{"compound": "indium gallium zinc oxide (ZnInGaO4)", "space_group": "R3m, No. 160", "system": "O vacancy, ordered cell, site: O (nearest neighbors 1 Zn, 3 In), charge state: 0", "method": "r2SCAN", "remark": "a lower structure may have been missed; this charge state may not be the stable one", "distance from the vacant site to Zn (the nearest Zn) [Å]": 1.72, "distance from the vacant site to In (the 3 nearest In) [Å]": 2.15}